Calculated properties

Compound; Case; Theory; Remark; Result
a-In-Ga-O (In:Ga = 3:1) containing an H_i defect; E_F at CBM, ½H2 as reference state, 180-atom structure no. 4; HISS; "a learned potential made the glass; not checked against measurements; includes a lasting rearrangement of the glass"; formation energy E_f at the most favorable site for OH with two neighboring trapped electrons at charge -1 0.23 eV
a-In-W-O (In:W = 5:1) containing an H_i defect; E_F at CBM, ½H2 as reference state, 165-atom structure no. 1; DFT-HSE06; "a learned potential made the glass; not checked against measurements"; "min. E_f over sites (charge state +1) -0.99 eV; defect formation energy at the lowest-energy site (q = -1, only the hydride counted for q = -1) 0.39 eV"
a-In-W-O (In:W = 14:1) containing an H_i defect; E_F at CBM, ½H2 as reference state, 156-atom structure no. 6; HSE06 (relaxed in HSE06); "a learned potential made the glass; not checked against measurements"; "min. E_f over sites (charge state +1) -1.49 eV; defect formation energy at the lowest-energy site (q = -1, only the hydride counted for q = -1) 0.89 eV; formation energy E_f at the most favorable site for OH with two neighboring trapped electrons at charge -1 0.37 eV"
interstitial H in amorphous In-Sn-Zn-O with an In:Sn:Zn atomic ratio of 1:1:1; E_F at CBM, ½H2 as reference state, 150-atom structure no. 1; HISS; "a learned potential made the glass; not checked against measurements"; "min. E_f over sites (charge state +1) -1.44 eV; defect formation energy at the lowest-energy site (q = -1, only the hydride counted for q = -1) 0.46 eV"
oxygen vacancy in amorphous In–Ga–O (In:Ga = 1:5); E_F at CBM, ½O2 as reference state, 180-atom structure no. 5; HISS; "a learned potential made the glass; not checked against measurements"; min. E_f over sites (charge state +2) 3.79 eV
interstitial H in amorphous In-Ge oxide (In:Ge = 5:1); 155-atom sample no. 2, Fermi level at the conduction band minimum, against ½H2; DD-PBE0; "a learned potential made the glass; not checked against measurements; corrected for the glass's own relaxation"; min. E_f over sites (charge state +1) -1.54 eV
interstitial H in amorphous In-Ga-Zn-O with an In:Ga:Zn atomic ratio of 5:1:3; E_F at CBM, ½H2 as reference state, 168-atom structure no. 5; HSE06 (relaxed in HSE06); "a learned potential made the glass; not checked against measurements; includes a lasting rearrangement of the glass"; formation energy E_f at the most favorable site for OH with two neighboring trapped electrons at charge -1 0.32 eV
interstitial H in amorphous In-Al-Zn-O with an In:Al:Zn atomic ratio of 3:1:2; E_F at CBM, ½H2 as reference state, 154-atom structure no. 6; DFT-r2SCAN; "a learned potential made the glass; not checked against measurements; the trap may ionise in a larger cell; includes a lasting rearrangement of the glass"; formation energy E_f at the most favorable site for OH with two neighboring trapped electrons at charge -1 0.28 eV
interstitial H in amorphous In-Si oxide (In:Si = 5:1); 155-atom sample no. 1, Fermi level at the conduction band minimum, against ½H2; HSE06 (relaxed in HSE06); "a learned potential made the glass; not checked against measurements"; "min. E_f over sites (charge state +1) -1.17 eV; defect formation energy at the lowest-energy site (q = -1, only the hydride counted for q = -1) 0.59 eV"
a-In-Ti-O (In:Ti = 5:1) containing an H_i defect; E_F at CBM, ½H2 as reference state, 155-atom structure no. 1; DFT-r2SCAN; "a learned potential made the glass; not checked against measurements; includes a lasting rearrangement of the glass"; formation energy E_f at the most favorable site for OH with two neighboring trapped electrons at charge -1 -0.30 eV
interstitial H in amorphous In2O3 (in cells of 150 atoms); E_F at CBM, ½H2 as reference state, 150-atom structure no. 3; HISS; "a learned potential made the glass; not checked against measurements"; "min. E_f over sites (charge state +1) -1.33 eV; defect formation energy at the lowest-energy site (q = -1, only the hydride counted for q = -1) 1.07 eV; formation energy E_f at the most favorable site for OH with two neighboring trapped electrons at charge -1 1.22 eV"
a-In-Sn-O (In:Sn = 5:1) containing an H_i defect; mean across samples, E_F at CBM, reservoir ½H2; HISS; "a learned potential made the glass; not checked against measurements"; "min. E_f over sites (charge state +1) -1.48 eV; defect formation energy at the lowest-energy site (q = -1, only the hydride counted for q = -1) 0.68 eV"
interstitial H in amorphous In-Si-Zn-O with an In:Si:Zn atomic ratio of 3:1:2; E_F at CBM, ½H2 as reference state, 145-atom structure no. 6; DFT-HSE06; "a learned potential made the glass; not checked against measurements; includes a lasting rearrangement of the glass"; formation energy E_f at the most favorable site for OH with two neighboring trapped electrons at charge -1 -0.25 eV
missing oxygen atom in amorphous In-Ga-Zn oxide with In, Ga and Zn in the atomic ratio 3:2:1; E_F at CBM, ½O2 as reference state, 174-atom structure no. 6; DFT-r2SCAN; "a learned potential made the glass; not checked against measurements"; min. E_f over sites (charge state +2) 1.57 eV
interstitial H in amorphous Sn-Zn oxide (Sn:Zn = 1:1); 155-atom sample no. 5, Fermi level at the conduction band minimum, against ½H2; HSE06 (relaxed in HSE06); "a learned potential made the glass; not checked against measurements; includes a lasting rearrangement of the glass"; formation energy E_f at the most favorable site for OH with two neighboring trapped electrons at charge -1 0.15 eV